Simulation summary

Crystal & Symmetry & System & Theory & Result \\
\hline
orthorhombic ordered KCuSe$_{0.25}$S$_{0.75}$ & Imm2 & biaxially strained by -2.4% in the (010) plane & r2SCAN & cell volume per atom 21.4 A^3/atom \\
tetragonal NbCuIn$_{2}$ & P4/mmm & - & MACE-MPA-0 (machine-learned potential) & bulk modulus K 122 GPa \\
cubic ZrNbV$_{4}$ & F-43m & uniaxially strained by -1% along [111] & HSE06 & cell volume per atom 15.5 A^3/atom \\
Zn2Si & Fm-3m & -2% biaxial strain in the (001) plane & r2SCAN & cell volume per atom 16.3 A^3/atom \\